Calculations on RbVTeO6 in P41, #76 with DFT (r2SCAN) yield a net magnetic moment of 0.00 μB/atom. With r2SCAN+rVV10, we obtain for TlInSn2S4 in C2/m, #12 a net magnetic moment of 0.00 μB/atom. Calculations on SrAuZn in P-6m2 with DFT (PBEsol) yield a net magnetic moment of 0.00 μB/atom. With DFT (r2SCAN), we obtain for Ca6Ni2Si in P-3m1, #164 a net magnetic moment of 0.00 μB/atom. With DFT (r2SCAN), we obtain for SrCoO2 in Fmmm, #69 (remark: the magnetic order is undecided) a net magnetic moment of 0.00 μB/atom. Calculations on NbC2O4 in P-1 with r2SCAN+rVV10 yield a net magnetic moment of 0.00 μB/atom. Calculations on CaAl2Sb2O7 in R32, #155 with DFT (r2SCAN) yield a net magnetic moment of 0.00 μB/atom. Calculations on Cs2NaTa(O2)4 in I-42m, #121 with DFT (r2SCAN) yield a net magnetic moment of 0.00 μB/atom. Calculations on YRhGe in Pnma, #62 with DFT-LDA yield a net magnetic moment of 0.00 μB/atom. With DFT (PBE), we obtain for Ba2IrC2 in P-3m1 a net magnetic moment of 0.00 μB/atom. With DFT (r2SCAN), we obtain for NiAs-type PtPb a net magnetic moment of 0.00 μB/atom. Calculations on NaHfSe2 in P63/mmc, #194 with r2SCAN+rVV10 (remark: the magnetic order is undecided) yield a net magnetic moment of 0.22 μB/atom.